Simulation summary

Compound & Space group & Method & Smallest direct gap from quasiparticle self-consistent GW [eV] \\
\hline
monoclinic ZrSnO$_4$ & #13 & QSGW & 7.05 \\